Simulation summary

## SrMgTiPt2 in I-4m2
OFR2 results
D(E) averaged from about 0.4 eV below to about 0.4 eV above E_F: 0.870 states/eV per atom